1. free-standing α-PbO2-type (Pbcn) SnO2(001) slab with 2 cation layers, hkl relative to a 4.7 Å × 5.7 Å × 5.2 Å cell, unpassivated: LDA on r2SCAN+rVV10 geometries (remark: not checked against measurements) energy of the bulk counterpart above bulk rutile (P42/mnm) 36.8 meV per cation